| Crystal | Space group | Functional | Result |
|---|---|---|---|
| trigonal La₂Pd₆B | P3̄m1 | GAM | density of states within about 0.2 eV of the Fermi level 0.342 states/eV per atom |
| monoclinic TaS₄ | C2/c | r²SCAN+D3(BJ) | lattice constant a 13.30 Å; lattice constant b 10.43 Å; lattice constant c 6.999 Å |